InAl6Sb7 (space group R3m)
functional: PET-OMat-S (machine-learned potential)
bulk modulus B0: 46 GPa

Sr2ZrNbO6 (space group P4/mmm, no. 123)
functional: SevenNet-0 (machine-learned potential)
bulk modulus B0: 157 GPa